clean NiSi(010) (Pnma setting, b the shortest axis), surface Ni atom (bonded to 4 Si, and to Cl of the adsorbate; 0.2 Å above the adsorbate-free surface's top heavy atom; one of 2 alike) beside intact adsorbed GeCl4, adsorbate coverage of 0.89 per nm² by r2SCAN ΔSCF on r2SCAN+rVV10 geometries (remark: its lab check passed, but had no case like this; the thin slab distorts; the surface is metastable, as it has a lower form; partly dissociated, with a bond stretched by over 18%; its calibration, in a metal, may not carry over; at best metastable, as a reacted form is lower) => Ni 2p3/2 core-level binding energy relative to E_F (calibrated against one experimental peak) 852.88 eV